Simulation summary

* fergusonite CeNbO4, (1 1 -1) slab, outermost layer O, subsurface Nb, from the bulk band edges: HSE06 ionization potential (IP) 6.9 eV
* Cu2WO4 (P-1), (01-1) surface, ending in half a plane of Cu over O, from the bulk band edges: r2SCAN ionization potential (IP) 5.6 eV
* Ag3Rh(PO4)2 (#12), (0 0 1) slab, outermost layer half a layer of Ag, subsurface O, from the bulk band edges: HSE06 ionization potential (IP) 6.1 eV
* C40 CrSi2, (10-11) slab, outermost layer half a layer of Si, subsurface Si, from the bulk band edges: r2SCAN ionization potential (IP) 4.8 eV
* YMoN3 (C2/c), (001) surface, ending in N over 2 N, from the bulk band edges: r2SCAN ionization potential (IP) 6.1 eV
* Ca6NbO8 (Fm-3m), (100) surface, ending in Ca2NbO4 over O, from the bulk band edges: r2SCAN ionization potential (IP) 2.4 eV
* CsTbS2 (R-3m), (0001) surface, ending in half a plane of Cs over S, from the bulk band edges: HSE06 (remark: 4f levels left out) ionization potential (IP) 2.3 eV
* CsNiI3 (#194), (10-11) slab, outermost layer half a layer of I, subsurface Ni, from the bulk band edges: r2SCAN+U+rVV10 ionization potential (IP) 6.5 eV
* Pb2(SO4)F2 (#15), (2 0 -1) slab, outermost layer O2F, subsurface Pb, from the bulk band edges: r2SCAN ionization potential (IP) 6.6 eV
* MgHgSe2 (#160), (01-18) slab, outermost layer MgSe (out of MgHgSe2), subsurface MgHgSe2, from the bulk band edges: HSE06 ionization potential (IP) 6.3 eV
* Na2LiAlF6 (P21/c), (001) surface, ending in F over 2 Na, from the bulk band edges: HSE06 ionization potential (IP) 9.1 eV
* CdZnTeSe (Cc), (20-1) surface, ending in CdSe over ZnTe, from the bulk band edges: HSE06 ionization potential (IP) 5.9 eV
* MnF3 (#15), (1 0 -1) slab, outermost layer F, subsurface MnF, from the bulk band edges: HSE06 ionization potential (IP) 9.1 eV
* pyrite-type SiN2, (2 0 1) slab, outermost layer N, subsurface N and 2 Si, from the bulk band edges: HSE06 ionization potential (IP) 7.4 eV
* Sr2Ti2As2OF2 (#139), (1 0 3) slab, outermost layer As, subsurface F, from the bulk band edges: r2SCAN ionization potential (IP) 3.7 eV
* CdS (#186), (10-10) slab, outermost layer half a layer of CdS, subsurface CdS, from the bulk band edges: r2SCAN+rVV10 ionization potential (IP) 6.4 eV [experiment: CdS (phase not stated): ionisation energy = 7.26 eV (photothreshold)]
* Ba6Si2O (#14), (0 1 0) slab, outermost layer Ba, subsurface Ba and Si, from the bulk band edges: HSE06 ionization potential (IP) 2.0 eV
* In3GaN4 (#8), (1 1 -1) slab, outermost layer InGaN2, subsurface In2N2, from the bulk band edges: r2SCAN ionization potential (IP) 5.7 eV
* CsTaB2O6 (#31), (1 0 0) slab, outermost layer O, subsurface O and B, from the bulk band edges: HSE06 ionization potential (IP) 8.8 eV
* Sr2Ca(BO3)2 (#12), (0 0 1) slab, outermost layer Sr, subsurface 2 O, from the bulk band edges: r2SCAN ionization potential (IP) 4.8 eV
* Sr2MnGe2O7 (#113), (1 0 1) slab, outermost layer O (out of GeO2), subsurface Sr, O, GeO (out of GeO2) and O, from the bulk band edges: HSE06 ionization potential (IP) 5.5 eV
* SrS3 (Aea2), (010) surface, ending in S over SrS, from the bulk band edges: HSE06 ionization potential (IP) 5.3 eV
* La6Ti3S14 (#143), (10-10) slab, outermost layer S, subsurface S, La, TiS and S, from the bulk band edges: r2SCAN ionization potential (IP) 4.3 eV
* Ba3Zr2MoO9 (#12), (2 0 -1) slab, outermost layer Ba3O3, subsurface Zr2MoO6, from the bulk band edges: r2SCAN+U ionization potential (IP) 2.5 eV
* β-Sr2VO4, (1 0 0) slab, outermost layer O, subsurface SrO, from the bulk band edges: r2SCAN+U (remark: The ionisation energy lies outside the usual range, so it may be wrong) ionization potential (IP) 3.3 eV
* MnGa2S4 (#82), (1 0 2) slab, outermost layer S, subsurface MnGa2S3, from the bulk band edges: HSE06 ionization potential (IP) 7.1 eV
* NbO2 (#88), (1 1 0) slab, outermost layer O, subsurface O and Nb, from the bulk band edges: HSE06 ionization potential (IP) 5.0 eV
* Sc2S3 (#12), (1 0 -1) slab, outermost layer Sc2S3, subsurface Sc2S3, from the bulk band edges: r2SCAN ionization potential (IP) 5.8 eV
* LiGdCl4 (#88), (1 1 2) slab, outermost layer Cl, subsurface 2 Cl, from the bulk band edges: HSE06 ionization potential (IP) 8.7 eV
* MgZnTe2 (#122), (1 0 1) slab, outermost layer half a layer of Te, subsurface Mg, from the bulk band edges: r2SCAN+rVV10 ionization potential (IP) 5.9 eV
* Ba2VS4 (#11), (1 0 -1) slab, outermost layer Ba, subsurface S, from the bulk band edges: r2SCAN+rVV10 ionization potential (IP) 3.0 eV
* Ca6SnO8 (#225), (1 0 0) slab, outermost layer Ca2SnO4, subsurface O, from the bulk band edges: HSE06 ionization potential (IP) 5.9 eV